According to DFT (r2SCAN), Li2TlI3 (space group P-4m2) has a stiffness matrix element C44 of 5.52 GPa, an isotropic Poisson ratio (VRH) of 0.344, a v_L (polycrystal) of 2.297 km s⁻¹, a transverse acoustic velocity v_T in polycrystalline form of 1.120 km s⁻¹ and a θ_D from elastic constants of 114.9 K.

According to PET-MAD-S 1.6 (machine-learned potential), Li2ZnCdAs2 (space group P-4m2) has a stiffness matrix element C44 of 41.89 GPa, an isotropic Poisson ratio (VRH) of 0.216, a v_L (polycrystal) of 4.594 km s⁻¹, a transverse acoustic velocity v_T in polycrystalline form of 2.764 km s⁻¹ and a θ_D from elastic constants of 342.0 K.

At the PET-OMAD-S (machine-learned potential) level, Zr3Hf3Ge2P (space group P-62m) shows a stiffness matrix element C44 of 84.40 GPa, a Γ-point frequency of the computational cell's topmost phonon branch of 401.7 cm^-1, an isotropic Poisson ratio (VRH) of 0.257, a v_L (polycrystal) of 4.832 km s⁻¹, a transverse acoustic velocity v_T in polycrystalline form of 2.763 km s⁻¹ and a θ_D from elastic constants of 343.9 K.

At the EAM (force field) level, WCo3Al2 (space group P4/mmm) (remark: doubtful: it relaxed to a cell whose proportions differ from the given one's by over 8%) shows a stiffness matrix element C44 of 77.28 GPa, an isotropic Poisson ratio (VRH) of 0.354, a v_L (polycrystal) of 4.596 km s⁻¹, a transverse acoustic velocity v_T in polycrystalline form of 2.183 km s⁻¹ and a θ_D from elastic constants of 303.8 K.